Simulation summary

SevenNet-0 (machine-learned potential) gives rhombohedral In₃Ga₂As₂Sb₃ in R3m an elastic tensor component C44 of 13.95 GPa, a ν_VRH of 0.339, an estimated Vickers hardness (empirical correlation) of 2.192 GPa, a longitudinal wave velocity of the polycrystalline aggregate of 3.346 km/s, a polycrystalline transverse sound velocity of 1.651 km/s and a Θ_D (elastic) of 175.4 K. PET-OMAD-S (machine-learned potential) gives V2MoAl in P42/mmc an elastic tensor component C44 of 63.08 GPa, a ν_VRH of 0.320, a longitudinal wave velocity of the polycrystalline aggregate of 6.379 km/s, a polycrystalline transverse sound velocity of 3.283 km/s and a Θ_D (elastic) of 455.0 K. PET-MAD-S 1.6 (machine-learned potential) predicts that Ba2ZnCu in P4/mmm has an elastic tensor component C44 of 13.34 GPa, a ν_VRH of 0.267, a longitudinal wave velocity of the polycrystalline aggregate of 2.870 km/s, a polycrystalline transverse sound velocity of 1.617 km/s and a Θ_D (elastic) of 169.3 K. MACE-MPA-0 (machine-learned potential) predicts that RuCu3 in P-6m2 has an elastic tensor component C44 of 52.58 GPa, a ν_VRH of 0.337, a longitudinal wave velocity of the polycrystalline aggregate of 4.959 km/s, a polycrystalline transverse sound velocity of 2.460 km/s and a Θ_D (elastic) of 353.1 K.